monoclinic ordered Rb₀.₅K₀.₅O₃ (#12)
functional: DFT-LDA
remark: doubtful: it includes the strain energy of another functional's geometry
formation energy per atom: -0.92 eV per atom